First-principles data

According to DFT (PBEsol), TiVO4 [C2/m] has an atomic volume of 12 Å³ per atom. At the MACE-MPA-0 (machine-learned potential) level, Ag2CdGeTe3Se [Cm] shows an atomic volume of 32 Å³ per atom.